Calculated properties

compound; system; method; remark; peak total electron-impact ionization cross section [Å²]
gaseous BMeF; name: fluoro(methyl)boron; binary-encounter-Bethe (BEB) theory on Hartree-Fock orbitals with an ωB97M-V threshold; this method missed its lab check; 5.59